Simulation summary

r2SCAN+rVV10 predicts that the (01-18) surface of ZnSi2S [R3m] (remark: may be polar) has an E<sub>surf</sub> of 1.16 J/m^2.
r2SCAN+U predicts that the tantalum vanadium oxide TaV<sub>3</sub>O<sub>6</sub> [R3, no. 146] (temperature: 300, grain: 50) has a 4-phonon to total scattering rate ratio τ<sub>4ph</sub>⁻¹/τ<sub>tot</sub>⁻¹ for heat-carrying modes (phonon BTE, r2SCAN+U, 300 K) of 2.3 %, a thermal-conductivity-weighted median phonon mean free path Λ<sub>50</sub> at 300 K (Boltzmann transport, r2SCAN with Hubbard U) of 120.9 nm and a proportion of r2SCAN+U κ<sub>lat</sub> remaining with grain-boundary scattering in 50 nm grains at 300 K of 36 %.
DFT-r2SCAN gives the (1 1 0) Li<sub>2</sub>N<sub>4</sub>SiW surface [I-4, no. 82] an E<sub>surf</sub> of 1.66 J/m^2.
r2SCAN+rVV10 gives InGe2P [Cm] a bulk modulus B<sub>0</sub> of 62 GPa.
DFT-HSE06 predicts that Sc2Pt2BiSb [F-43m] has a ΔH<sub>f</sub> of -1.25 eV/atom.
an optimally tuned hybrid with spin-orbit coupling gives orpiment (As<sub>2</sub>S<sub>3</sub>) a computed band gap of 2.94 eV. In the lab, As2S3 (P21/c) shows a band gap of 2.5 eV (monoclinic).
DFT-r2SCAN predicts that the (1 0 1) surface plane of rhenium ruthenium phosphide ReRuP [Pnma, no. 62] has an E<sub>surf</sub> of 2.37 J/m^2.
r2SCAN+U predicts that the manganese iron oxide MnFe<sub>2</sub>O<sub>5</sub> [C2/c, no. 15] has an atomic volume of 9.8 Å³/atom.
r2SCAN+rVV10 predicts that the palladium platinum phosphide PdPtP<sub>4</sub> [P2<sub>1</sub>/c, no. 14] has a G of 117 GPa and a Young's modulus of 288 GPa.
DFT-r2SCAN gives GaSeSi [R-3m, no. 166] an optical dielectric constant calculated with r2SCAN of 8.00.
DFT-r2SCAN gives the strontium calcium cobalt nitride Sr<sub>3</sub>CaCo<sub>4</sub>N<sub>4</sub> [Pmmm, no. 47] (temperature: 300) a four-phonon contribution to the total scattering rate of heat-carrying phonons at 300 K (BTE, r2SCAN) of 12.8 % and a MFP below which phonons contribute 50% of κ<sub>lat</sub> at 300 K (r²SCAN, BTE) of 39.4 nm.
r2SCAN+rVV10 gives Zn4P2Te [Fd-3m] a bulk modulus B<sub>0</sub> of 70 GPa.
DFT-r2SCAN predicts that the (1 1 -1) wolframite-type NbO<sub>4</sub>Sc surface [P2/c, no. 13] has an E<sub>surf</sub> of 1.06 J/m^2.
r2SCAN+rVV10 gives the (01-12) surface of MgIn3Sb3Te [R3m] (remark: may be polar) an E<sub>surf</sub> of 0.56 J/m^2.
DFT-r2SCAN gives TiSnO3 [P-31c] an effective electron mass m<sub>n</sub>* in the direction of lowest mass of 2.19 m_0, an electron effective mass in the heaviest direction of 2.50 m_0, a vertical energy gap from the conduction band edge to the next band up of 0.09 eV, a minimum energy separation to the next conduction band for states near the CBM of 0.00 eV, an abs(E<sub>c</sub>↑ − E<sub>c</sub>↓) of 0.00 eV and a lowest hole effective mass in any crystal direction of 0.50 m_0.
HSE06 with spin-orbit coupling where it matters, at 300 K gives PSi [R3m, no. 160] a density of states effective mass for electrons m<sub>de</sub> with the HSE06 hybrid functional of 1.21 m_0.